DFT results

Task: estimate the RPBE on r2SCAN geometries result for vacancy-mediated migration of vanadium in MoN (molybdenum mononitride) [Pnma] (on Mo's site, paired with a vacancy of Mo, axes b < c < a).
Answer: μ(V) in the lowest-energy state 0.75 μ_B

Task: estimate the PBEsol on r2SCAN geometries result for a vanadium dopant on an aluminum site in Ta2AlC [P6_3/mmc].
Answer: μ(V) 0 μ_B